First-principles data

At the PBE0 level, triclinic ordered Ba0.75Sr0.25La2F8 [P1, no. 1] (remark: without LO-TO splitting) shows an ω_max(Γ) of 436 cm-1.